Crystal  Space group  Theory  Remark  Result
Ba2SrAl2As4  C2/m  r2SCAN+rVV10  -  shear modulus μ 25.9 GPa; elastic modulus (E) 64.7 GPa; lateral contraction ratio ν 0.25; density 4.73 g/cc; bulk modulus −V(∂P/∂V) 42.6 GPa; universal elastic anisotropy (A$_U$) 0.49
NdSBr  P2$_1$/c, #14  r2SCAN+rVV10 shifted to the HSE06 gap  4f levels left out  direct absorption edge (α = 1 μm⁻¹) 3.56 eV; calculated absorption onset energy minus bandgap 0.06 eV; direct absorption edge (α = 10 μm⁻¹) 4.21 eV; direct contribution to the absorption coefficient at 589 nm 0.00 per μm; theoretical maximum power conversion efficiency of a 0.5 μm thick solar cell from direct absorption 1.0 %
BaPd$_2$Si$_2$  C2/c, #15  DFT-r2SCAN  -  bare plasma frequency ω$_{pl}$ 2.82 eV; Fermi velocity v$_F$ (rms) 4.45 ×10⁵ m/s; ρλ 29.0 ×10⁻¹⁶ Ω m²; lowest plasma frequency ω$_p$ 2.60 eV; largest intraband plasma frequency 3.04 eV; product of bulk resistivity and mean free path (ρ$_{0λ}$) along the optimal axis 25.5 ×10⁻¹⁶ Ω m²
Li$_2$Ga$_2$GeS$_6$  Fdd2, #43  DFT-r2SCAN  -  elastic constant C$_{44}$ 12.3 GPa; elastic constant C$_{55}$ 22.0 GPa; elastic constant C$_{66}$ 19.4 GPa
thallium dihydrogen phosphate  P$\bar{1}$, #2  DFT-r2SCAN  -  electron effective mass m* 0.99 m_0
SrYSe$_2$  R$\bar{3}$m, #166  r2SCAN+rVV10  -  spectral reflectance R(λ) at 450 nm 9 %; spectral reflectance R(λ) at 550 nm 5 %; spectral reflectance R(λ) at 633 nm 20 %; spectral reflectance R(λ) at 650 nm 28 %
AgGa$_2$VO$_6$  C2/c, #15  DFT-r2SCAN  -  minimum V–O interatomic distance 1.69 Å; minimum Ga–O interatomic distance 1.85 Å; minimum Ag–O interatomic distance 2.30 Å
Li4FeNbO6  C2  r2SCAN+U  -  hole effective mass along [010] 4.0 m_0; hole mass 11° off [101] 4.0 m_0; hole mass 11° off [10$\bar{1}$] 6.4 m_0
LaMn$_4$Ga$_8$  I4/mmm, #139  DFT-r2SCAN  -  density of electronic states at ε$_F$ 0.44 per eV per atom
Ba$_2$Cu$_3$AmO$_6$  P4/mmm, #123  r2SCAN+U  -  per-atom electron population of the occupied Am(5f) states 6.2; occupied Am 5f band center relative to the valence band maximum -0.74 eV; per-atom electron population of the occupied O(2p) states 5.1; occupied O 2p band center relative to the valence band maximum -3.49 eV
BaMnSi$_2$S$_6$  C2/c, #15  DFT-r2SCAN  -  avg. Bader charge (Ba) 1.53 e; avg. Bader charge (Mn) 1.31 e; avg. Bader charge (Si) 2.66 e; avg. Bader charge (S) -1.36 e
Ca2PbNpO6  R3  DFT-HSE06  -  calculated energy gap 3.17 eV
YMg$_9$Au$_3$  C2/m, #12  DFT-r2SCAN  -  total DOS at the Fermi energy calculated with SOC 0.47 per eV per atom
MoPt$_8$  I4/mmm, #139  DFT-r2SCAN  -  K$_0$ 277 GPa
KGeH$_2$F$_8$  P$\bar{1}$, #2  r2SCAN shifted to the HSE06 gap  -  static refractive index n(0) 1.46; high-frequency dielectric constant 2.14; index of refraction n for 589 nm light 1.53; long-wavelength birefringence 0.268; optical anisotropy Δn (589 nm) 0.375; V-number 6.2
KEuPd$_4$  F$\bar{4}$3m, #216  DFT-r2SCAN  -  spectral reflectance R(λ) at 450 nm 51 %; spectral reflectance R(λ) at 550 nm 52 %; spectral reflectance R(λ) at 633 nm 52 %; spectral reflectance R(λ) at 650 nm 55 %
LaScAs  P4/nmm  r2SCAN+rVV10  -  Im ε$_{inter}$ at ħω = 0.5 eV 25; Im ε$_{inter}$ at ħω = 0.75 eV 29; Im ε$_{inter}$ at ħω = 1 eV 21; Im ε$_{inter}$ at ħω = 1.25 eV 15; Im ε$_{inter}$ at ħω = 1.5 eV 13; Im ε$_{inter}$ at ħω = 2 eV 11
Ti$_2$PdAu  P4/mmm, #123  DFT-r2SCAN  -  avg. Bader charge (Ti) 1.26 e; avg. Bader charge (Pd) -1.06 e; avg. Bader charge (Au) -1.45 e
La4Sn2P  C2/m  DFT-r2SCAN  -  average volume per atom 31.9 Å³ per atom
Rb$_3$Ag$_3$MgBr$_8$  R$\bar{3}$m, #166  r2SCAN+rVV10  -  ΔE$_f$ -1.26 eV atom⁻¹
BaAg$_2$PbCl$_6$  R3, #146  DFT-HSE06  -  calculated smallest direct gap 4.18 eV; calculated SOC-corrected band gap 3.44 eV; calculated direct band gap with SOC 3.61 eV
FrLiCdS$_2$  I$\bar{4}$m2, #119  r2SCAN+rVV10  -  valence-band hole effective mass within the ab plane 1.9 m_0; m$_h$* (∥ c) 0.92 m_0
Sr$_2$CaPt$_4$Ga$_3$  P$\bar{4}$m2, #115  DFT-r2SCAN  -  L* 75; CIE 1976 a* coordinate -3; b* 11; chroma (C*$_{ab}$) 11
ordered Hf$_{2.5}$Zr$_{0.5}$N$_2$  C2/m, #12  DFT-r2SCAN  -  avg. Bader charge (Hf) 1.22 e; avg. Bader charge (Zr) 1.94 e; avg. Bader charge (N) -2.00 e